{"compound": "CsZnAs", "space_group": "C2/m", "system": "(010) surface, 6.3 Å film", "method": "DFT (r2SCAN)", "ionization potential [eV]": 3.64}
{"compound": "ordered V7W0.5Mo0.5", "space_group": "Cmmm, orthorhombic", "system": "neutral vacant vanadium site (Va_V) (site 5 of 6), 32-atom simulation cell", "method": "DFT (r2SCAN)", "average outward displacement of the defect's nearest neighbors [angstrom]": -0.023, "largest host-atom relaxation distance [angstrom]": 0.134}
{"compound": "AlNV2", "space_group": "R-3m, rhombohedral", "method": "r²SCAN-L", "remark": "doubtful: it includes the strain energy of another functional's geometry", "ΔH_f [eV atom⁻¹]": -0.78}
{"compound": "Ga2SSeTe", "space_group": "Cc, monoclinic", "method": "DFT (r2SCAN)", "average bond length from Ga to its 4 closest atoms [angstrom]": 2.437}
{"compound": "Hf4GaSnN2", "space_group": "P-6m2", "system": "Nb substituting for Hf (site 2 of 2), 1 in 16", "method": "DFT-PBEsol", "density of electronic states g(E) within roughly 0.4 eV on either side of the Fermi level [states/eV per atom]": 0.369}
{"compound": "B2InO6Sr", "space_group": "R-3, rhombohedral", "system": "substitutional Cd impurity at the In site (Cd_In), on 1 of 4 sublattice sites", "method": "DFT (r2SCAN)", "density of electronic states g(E) within roughly 0.4 eV on either side of the Fermi level [states/eV per atom]": 0.438}
{"compound": "LaBiO3", "space_group": "Pnma", "method": "DFT-PBEsol", "cell volume per atom [A^3/atom]": 16.8}
{"compound": "Ba3O9ScTi2", "space_group": "P-3m1, trigonal", "method": "hybrid DFT (HSE06)", "remark": "doubtful: the cell isn't fully relaxed", "density of electronic states g(E) within roughly 0.4 eV on either side of the Fermi level [states/eV per atom]": 0.171, "spin polarization around the Fermi energy [%]": -87.81, "maximum local spin moment [μ_B]": 0.313}
{"compound": "HfZrTaSe6", "space_group": "Cm", "method": "PET-OMat-S (machine-learned potential)", "remark": "doubtful: it includes the strain energy of another functional's geometry", "ΔH_f [eV atom⁻¹]": -1.14}
{"compound": "Ca2N2S(010) surface", "space_group": "C2/c, monoclinic", "system": "7.7 Å thick layer", "method": "DFT-PBEsol", "surface formation energy [J/m2]": 0.73}
{"compound": "Fe2NiPd(100) surface", "space_group": "I4/mmm, tetragonal", "system": "5.4 Å thick layer", "method": "DFT-PBEsol", "surface formation energy [J/m2]": 2.46}
{"compound": "Co2O7P2(010) surface", "space_group": "P21/c, monoclinic", "system": "9.7 Å thick layer", "method": "DFT (r2SCAN)", "remark": "not the ground state", "electron affinity [eV]": 4.65}
{"compound": "ordered Sn0.5Si0.25Ge0.25O2", "space_group": "I-4m2, tetragonal", "method": "rigid-ion Morse (force field)", "Hill shear modulus [GPa]": 74.44, "Hill-averaged Young's modulus [GPa]": 199.5, "C11 [GPa]": 349.4, "C12 [GPa]": 175.5, "C13 [GPa]": 128.0, "C33 [GPa]": 319.6}
{"compound": "MoAl", "space_group": "P4/nmm", "system": "(100) surface, 6.4 Å film", "method": "vdW-DF-cx", "calculated E_g [eV]": 0.00}
{"compound": "Pt14RhW", "space_group": "P4/mmm, tetragonal", "system": "neutral vacant Pt site (Va_Pt) (site 4 of 5), 32-atom simulation cell", "method": "DFT (r2SCAN)", "density of electronic states g(E) within roughly 0.4 eV on either side of the Fermi level [states/eV per atom]": 1.080}
{"compound": "CCo2RuSc", "space_group": "P4/mmm, tetragonal", "method": "DFT (r2SCAN)", "cell volume per atom [A^3/atom]": 11.9}
{"compound": "CClO2Pb(110) surface", "space_group": "C2/m, monoclinic", "system": "16.6 Å thick layer", "method": "hybrid DFT (HSE06)", "calculated E_g [eV]": 4.48}
{"compound": "CdRbSe2Tl(010) surface", "space_group": "C2/m, monoclinic", "system": "8.8 Å thick layer", "method": "HISS", "ionization potential [eV]": 4.70}
{"compound": "La3Ru2", "space_group": "R-3c, rhombohedral", "system": "neutral interstitial Ar (Ar_i), La-rich limit, 30-atom supercell", "method": "hybrid DFT (HSE06)", "remark": "doubtful: it includes the strain energy of another functional's geometry", "formation enthalpy [eV]": 2.44}
{"compound": "Ba2AuInO4", "space_group": "P4/mmm", "system": "neutral Ba vacancy, 32-atom cell", "method": "hybrid DFT (HSE06)", "calculated largest gap near E_F [eV]": 2.501, "calculated gap between the highest occupied and lowest unoccupied levels [eV]": 0.061, "net spin magnetisation per cell [μ_B]": 2, "maximum local spin moment [μ_B]": 0.190}
{"compound": "AgAuLa2Si2", "space_group": "C2/m, monoclinic", "method": "PET-OMAD-S (machine-learned potential)", "Debye temperature derived from elastic moduli [K]": 257.7}
{"compound": "MoSSe", "space_group": "Pnnm, orthorhombic", "system": "free-standing 2D crystal, number of layers: 2", "method": "rVV10", "ionization potential [eV]": 5.37}
{"compound": "Br2I2Pt", "space_group": "C2/m, monoclinic", "system": "substitutional Te impurity at the Br site (Te_Br), on 1 of 10 sublattice sites", "method": "r²SCAN+rVV10", "substitution energy [eV]": 1.41}
{"compound": "O6Ti2V", "space_group": "P42/mnm, tetragonal", "system": "neutral vacant O site (Va_O) (site 2 of 2), 36-atom simulation cell", "method": "OFR2", "net spin magnetisation per cell [μ_B]": 6, "maximum local spin moment [μ_B]": 1.332}
{"compound": "hcp Sn", "space_group": "P63/mmc", "system": "(0001) surface, 5.3 Å film", "method": "hybrid DFT (HSE06)", "density of electronic states g(E) within roughly 0.2 eV on either side of the Fermi level [states/eV per atom]": 0.372}
{"compound": "CsF7HI(100) surface", "space_group": "P-1, triclinic", "system": "10.2 Å thick layer", "method": "DFT (r2SCAN)", "z_max − z_min of the slab's atomic positions [angstrom]": 9.588, "minimum interatomic distance [angstrom]": 0.983}
{"compound": "FeGa3Ge2La3", "space_group": "P-62m, hexagonal", "method": "DFT-PBEsol", "bulk modulus B [GPa]": 78}
{"compound": "Fe2Si", "space_group": "P-3m1, trigonal", "system": "substitutional Ru impurity at the Fe site (Ru_Fe) (next to 8 Fe), on 1 of 24 sublattice sites", "method": "MACE-MPA-0 (machine-learned potential)", "substitution energy [eV]": 1.18}
{"compound": "Be3Zn3SeTe5", "space_group": "P3m1", "system": "I substituting for Te (site 5 of 5), 1 in 15", "method": "BEEF-vdW", "substitution energy [eV]": 1.25}
{"compound": "Pt3S4Se4Sn", "space_group": "P-3m1, trigonal", "system": "substitutional Te impurity at the S site (Te_S) (site 1 of 2), on 1 of 16 sublattice sites", "method": "r²SCAN+D3(BJ)+SOC", "remark": "doubtful: it includes the strain energy of another functional's geometry", "substitution energy [eV]": 0.31}
{"compound": "MoTa6", "system": "thin (10-11)-oriented layer, approximately 8 Å thick, {653} in cubic notation, with niobium replacing the outermost tantalum", "method": "DFT-PBEsol", "avg. NN distance r_NN [angstrom]": 2.691, "thickness between the outermost atoms [angstrom]": 7.336, "nearest-neighbour distance from a substitution site to the rest of the slab [angstrom]": 2.644}
{"compound": "CGe10Si5", "space_group": "P1, triclinic", "system": "neutral vacant Ge site (Va_Ge) (site 5 of 10), 32-atom cell, μ_i = μ_i(pure element)", "method": "hybrid DFT (HSE06)", "remark": "doubtful: it includes the strain energy of another functional's geometry", "formation enthalpy [eV]": 2.93}